Simulation summary

We ran rev-vdW-DF2 on the elementary step RuOF* → RuO* + F* on Zn-covered Ru(0001) with 13.8 preadsorbed Zn atoms per nm² (surface cell area 1.02 nm²) (remark: this method puts whole depositions too far uphill; the surface itself rearranges) and found that its reaction energy (each species adsorbed separately) is -0.54 eV.
We ran r²SCAN on a Zn atom (bonded to 4 O; 3.56 Å from the defect) at interstitial H (charge +1; as a hydroxyl; nearest metals In at 2.6 Å, Zn at 2.7 Å, In at 2.8 Å, Ga at 3.0 Å and In at 3.1 Å) in a-InGaZnO4 at a low density of 5.53 g/cm³ (remark: such values missed their lab check; a learned potential made the glass) and found that its quadrupole coupling C_Q of ⁶⁷Zn is -27.2 MHz and its field-gradient asymmetry η is 0.61.
When dissociative ionization of gaseous ReOBr into ReO + Br⁺ + 2 e⁻ by electron impact is calculated with PBE0-D3(BJ)//ωB97X-D3(BJ) (remark: not checked against measurements; a ground state's spin is unsure; lacks the spin-orbit correction), the thermochemical threshold energy at 0 K is 16.00 eV.
We ran PBE0-D3(BJ)//ωB97X-D3(BJ) on gaseous ZrCp(NMe2) (name: (cyclopentadienyl)(dimethylamido)zirconium) (remark: not checked against measurements) and found that its vertical ionization energy is 5.53 eV, its adiabatic ionization energy (the cation is rearranged) is 5.19 eV and its vertical electron affinity is 0.25 eV.
We ran r2SCAN on HSE06 geometries on the point defect W_i in alpha-gallium nitride (charge +3, spin 1/2, about Cs symmetry, nucleus: Ga with 3 N at 1.94 to 1.95 Å, 1 W at 2.40 Å and 5 Ga at 2.48 to 2.56 Å, part of the defect, 2.4 Å from the atom with the most spin) and found that its quadrupole coupling eQVzz/h of ⁶⁹Ga is -39.2 MHz and its net spin on the atom (in its Voronoi cell) is -0.031 electrons.
We ran PBEsol (partly with r2SCAN force constants) + T-matrix and Boltzmann transport on the point defect Li_Be in wurtzite beryllium oxide (P63mc, no. 186) (q = -1, defect density 1×10²⁰ cm⁻³, without phonon-carrier scattering, orientational average) (remark: the same calculation in r2SCAN missed its lab check on dopants that give free carriers; the defect's scattering is probably a little low) and found that its reduction of the lattice thermal conductivity at 300 K is 34 % and its added thermal resistivity at 300 K is 1.4 m K/kW.
We ran r²SCAN on an O atom (bonded to 4 In; 3.60 Å from the defect) at an O vacancy (charge +2; the missing O was bonded to 2 In and 1 Ga; nearest metals In at 2.1 Å, In at 2.2 Å, Ga at 2.2 Å, In at 3.2 Å and In at 3.9 Å) in amorphous In-Ga-Zn oxide (In:Ga:Zn = 4:1:1) (remark: such values missed their lab check; a learned potential made the glass) and found that its quadrupole coupling C_Q of ¹⁷O is -2.09 MHz and its field-gradient asymmetry η is 0.56.
When the gas-phase reaction InFCl⁻ → InF⁻ + Cl is calculated with ωB97M-V//ωB97X-D3(BJ) (remark: not checked against measurements), the dissociation energy at 0 K is 4.80 eV.
We ran RPBE on Si at the coincidence-site interface joining Mo(001) to TiN(001) (areal solute density 1/0.79 nm⁻², commensurate 8:9 surface cells, θ = 45°, ε(TiN) = -0.7%, -0.7%) (remark: not checked against measurements; an idealized interface, with no sites tried inside the TiN) and found that its segregation energy from a substitutional site in bulk Mo (negative if bound) (most stable site) is -1.73 eV.
When Si(nPr)Cl3 adsorbed on bare Cu(111) (coverage 1.14 per nm², reacted: split into SiC3H7Cl2 (on Cu) and Cl (on Cu), 1 Si-Cl bond opened) is calculated with rev-vdW-DF2 (remark: the same calculation in r2SCAN+rVV10 missed its lab check; other products may be lower), the reactive adsorption energy from the gas (negative if exothermic) is -1.14 eV.
When the reaction CH3Br* → CH3* + Br* on Si-terminated tetragonal MoSi2(112) is calculated with rev-vdW-DF2 (remark: this method missed its lab check), the activation barrier from the adsorbed reactant is 0.52 eV and the energy of the transition state relative to the gas-phase reactant is 0.09 eV.
We ran transition-state theory with Eckart tunneling on ωB97M-V//ωB97X-D3(BJ) on the gas-phase addition MoO2Cl2 + H2 → Mo(OH)2Cl2 (remark: not checked against measurements; needs a change of spin, so may be far slower; may be far slower at low pressure; a path in another spin may be far faster) and found that its log10 of the rate constant in cm³ molecule⁻¹ s⁻¹ (100 °C, singlet path, high-pressure limit) is -39.9, its log10 of the rate constant in cm³ molecule⁻¹ s⁻¹ (200 °C, singlet path, high-pressure limit) is -35.1, its log10 of the rate constant in cm³ molecule⁻¹ s⁻¹ (300 °C, singlet path, high-pressure limit) is -31.4 and its log10 of the rate constant in cm³ molecule⁻¹ s⁻¹ (400 °C, singlet path, high-pressure limit) is -28.7.
We ran DD-r2SCAN on Pd on Si's site in α-quartz SiO2 (P3221) (net spin 0 μB at charge -2 and 1 μB at charge -3) (remark: a lower electronic state was found; an unsure charge correction; a lower state was found; such values missed their lab check) and found that its vertical photoionization energy (electron release from charge -3) is 3.07 eV and its vertical emission energy if radiative (hole capture at charge -3) is 7.51 eV.
We ran rev-vdW-DF2 on adsorbed layer of F atoms on Si/Ti-terminated Ti5Si3(0001) (surface cell area 1.44 nm²) (remark: not checked against measurements; the program warned about an electronic state) and found that its mean formation energy per adsorbate (0.7 per nm², against F2(g)) is -5.32 eV and its mean formation energy per adsorbate (2.1 per nm², against F2(g)) is -5.31 eV.
When the reaction Mo(CO)5* + H2 → Mo(CO)5(H2) (which leaves the surface) on β-Si3N4(0001) with 6.0 OH and 6.0 NH per nm², carrying the product of Mo(CO)6 → Mo(CO)5* + CO (supercell area 1.50 nm², p_gas = 10 Pa) is calculated with transition-state theory on rev-vdW-DF2//r2SCAN+rVV10 (remark: not checked against measurements; the saddle may be that of another motion; the slab has a lower form), the Arrhenius activation energy of the reaction from the adsorbed state (250 °C) is 0.63 eV, the log10 of the rate constant of the reaction from the adsorbed state in s⁻¹ (250 °C) is 6.6, the log10 of the reverse rate constant in s⁻¹ (250 °C) is 8.3 and the log10 of the reaction probability per collision (250 °C) is -6.6.
We ran optB88-vdW//rev-vdW-DF2 on Al(C2H5)3Cl* + RhCl2* -> Al(C2H5)2Cl* + Rh(C2H5)Cl2* on Al/Rh-terminated RhAl (110) (remark: the same calculation in rev-vdW-DF2 missed its lab check; the saddle is only one stage's, and another may be higher; DFT didn't follow the whole path) and found that its activation barrier from the separately adsorbed reactants is 0.75 eV.
When the reaction Si-H* + Ru(EtCp)(dmpd) → Si-Ru(EtCp)* + Hdmpd (ligand exchange on a hydrogen-ended surface; dmpd = 2,4-dimethylpentadienyl) on Si(100)-(2×1), with one H on each dimer atom (1.18 nm² cell) is calculated with r2SCAN+rVV10, the length of the new Ru-Si bond in the product is 2.41 Å.
When the point defect Zr_Y in rhombohedral yttrium oxyfluoride is calculated with r2SCAN with HSE06 band edges (remark: this method missed its lab check on levels), the zero phonon line (hole capture at charge 0) is 5.52 eV, the relaxation energy (hole capture at charge 0) is 1.23 eV, the mean phonon energy (hole capture at charge 0) is 63 meV, the lower bound on the Huang Rhys factor (hole capture at charge 0) is 19.5, the classical barrier to nonradiative capture (hole capture at charge 0) is 3.73 eV and the emission width at 300 K (hole capture at charge 0) is 0.72 eV.
When the gas-phase dissociation MoO2H2 → Mo(O)H2 + O is calculated with CCSD(T)//ωB97X-D3(BJ) (remark: not checked against measurements; some of this molecule's thresholds have a large triples correction), the bond dissociation energy at 0 K is 6.64 eV.
We ran r²SCAN on sigma-5 (210)[001] symmetric tilt grain boundary in fcc Ir with B impurity (areal solute density 1/0.83 nm⁻²) (remark: not checked against measurements; the fracture surfaces are metastable) and found that its free-surface segregation energy from an interstitial site in bulk Ir (negative if bound) (solute at its most stable site on either fracture surface) is -2.08 eV.
We ran DD-RSH-CAM on the point defect Mn_i in monoclinic zirconia and found that its distance from the Mn atom to its nearest neighbour, O (charge +5) is 1.80 Å, its distance from the Mn atom to its nearest neighbour, O (charge +3) is 1.84 Å, its distance from the Mn atom to its nearest neighbour, O (charge +2) is 1.89 Å, its distance from the Mn atom to its nearest neighbour, O (charge +1) is 2.02 Å, its distance from the Mn atom to its nearest neighbour, O (charge 0) is 2.03 Å and its distance from the Mn atom to its nearest neighbour, O (charge -1) is 2.03 Å.
When t-phase Hf0.5Zr0.5O2 (P42/nmc) with 6.25% Y (cation-site basis) and 1.56% compensating O vacancies (O-site basis) (epitaxially strained to the (111) plane of the polar phase at +1% biaxial strain, in its own lowest-energy orientation, single Hf15Zr15Y2O63 SQS) is calculated with PBEsol (remark: the same calculation in r2SCAN+rVV10 missed its lab check; the tetragonal cell is distorted, and is tetragonal only on average), the mean static permittivity (at fixed strain) is 37.0, the static permittivity normal to the film (at fixed strain, with its fourfold axis at about 55° to the film's normal) is 30.3, the lowest principal static permittivity (at fixed strain) is 21.6, the middle principal static permittivity (at fixed strain) is 36.5 and the highest principal static permittivity (at fixed strain) is 53.0.
We ran r2SCAN+rVV10//PBE0-D3(BJ) on the gas-phase reaction AlHF2 → AlHF + F (remark: not checked against measurements) and found that its reaction enthalpy at 298 K is 649.4 kJ/mol.
We ran RPBE//r2SCAN+rVV10 on a neutral As atom on Si's site in Si(001)-(2×1):H at an in-plane strain of +1.5% (2.44 nm² surface cell) (remark: r2SCAN+rVV10 missed its lab check) and found that its segregation energy from the ninth atomic layer to the sixth atomic layer (negative if favourable) is 0.01 eV and its segregation energy from the ninth atomic layer to the top atomic layer, with that site's H gone to the gas as ½ H2 (negative if favourable) is -1.05 eV.
When gaseous Ru(guan)2 (guan: N,N'-diisopropyl-2-dimethylamidoguanidinato) is calculated with ωB97M-V//PBE0-D3(BJ), the energy of the broken-symmetry singlet relative to the triplet is 55.7 kJ/mol.
When a C atom (bonded to 3 H and C) of intact adsorbed EtSH on bare (110) face of NiAl (surface concentration Γ = 1.08 nm⁻²) is calculated with r2SCAN on r2SCAN+rVV10 geometries (remark: the hole is probably overscreened in this small cell; a charge-transfer final state, so the main line may lie higher), the Bader charge of C (with the core hole, counting its charge) is -1.12 e and the adsorbate's gain of Bader electrons with the core hole (which overstates the charge transfer) is 0.57.
When interstitial Ru in Ru2Al3 (I4/mmm) is calculated with r²SCAN (remark: not checked against measurements; a lower path may exist; uses lower magnetic states in which it wasn't relaxed), the migration volume (in the basal plane) is -0.6 Å³, the Vineyard attempt frequency (in the basal plane) is 3.7 THz and the magnitude of the saddle's imaginary frequency (in the basal plane) is 1.8 THz.
When solid Cu(C7H10F6NO)2 (C7H10F6NO has SMILES CNC(C)CC([O-])(C(F)(F)F)C(F)(F)F) (P2/c phase, molecular solid, 2 formula units in each primitive cell) is calculated with rev-vdW-DF2 (remark: this method missed its lab check on differences between like compounds; probably too high, as the crystal has no thermal expansion or disorder), the sublimation entropy at 298 K and 1 bar is 218 J/(mol K).
When self-trapped holes (a peroxide at charge +2) in amorphous Ga-Zn oxide (Ga:Zn = 1:2) (on atoms within a few Å of an O site at the top of the valence band, originally bonded to Zn at 1.86 Å, Zn at 1.87 Å, Zn at 1.87 Å) is calculated with HSE06 (relaxed in HSE06) (remark: a learned potential made the glass; not checked against measurements, and a related check on crystals missed; one site in one model), the transition level below conduction band (+2/0) is 2.46 eV, the transition level below conduction band (+1/0) is 2.20 eV, the transition level above valence band (+2/0) is 0.13 eV and the transition level above valence band (+1/0) is 0.39 eV.
When the point defect Mo_Al in B3 aluminum phosphide (defect charge +1, spin moment 2 μB, concentration 1·10²⁰ cm⁻³, neglecting scattering by free electrons and holes) is calculated with r2SCAN + T-matrix and Boltzmann transport (remark: this method missed its lab check on dopants that give free carriers; the defect's scattering is probably a little low; leaves out scattering by the defect's spin or reorientation), the mean phonon-defect scattering rate from the force-constant change alone (1 THz) is 0.043 ns⁻¹, the mean phonon-defect scattering rate from the force-constant change alone (1.5 THz) is 0.24 ns⁻¹, the mean phonon-defect scattering rate from the force-constant change alone (2 THz) is 0.83 ns⁻¹, the mean phonon-defect scattering rate from the force-constant change alone (3 THz) is 5.3 ns⁻¹, the mean phonon-defect scattering rate from the force-constant change alone (4 THz) is 25 ns⁻¹ and the mean phonon-defect scattering rate from the force-constant change alone (6 THz) is 39 ns⁻¹.
We ran LDA on polar orthorhombic (Pca21) HfO2 with Ca on 6.25% of the cation sites and compensating vacancies on 3.12% of the O sites (Hf30Ca2O62 SQS (one configuration), (111) film, in-plane strain -2% biaxial, single domain, long axis labelled 1, polarization axis labelled 3 with its sense taken from the fluorite parent) (remark: not checked against measurements) and found that its piezoelectric constant d33,f of a clamped film (along its normal) is -3.17 pm/V.
We ran scalar-relativistic r2SCAN on an isolated pair of neutral Os and Au atoms (lowest electronic state found, positive if the Au end is positive) and found that its dipole moment (1.6 Å apart) is -0.15 D, its dipole moment (1.8 Å apart) is 0.58 D, its dipole moment (2 Å apart) is -0.30 D, its dipole moment (2.2 Å apart) is -0.73 D and its dipole moment (2.4 Å apart) is -1.23 D.